Computed values

compound, method, remark, ΔE of reaction with adsorbates at infinite separation [eV]
reaction Ta((CH3)3CN)(HN(CH3)2)(N(CH3)2)2(NH2)* → Ta((CH3)3CN)(N(CH3)2)2(NH2)* + HN(CH3)2* on N-terminated ε-TaN(10-11), optB88-vdW//rev-vdW-DF2, this method puts whole depositions too far uphill, -2.17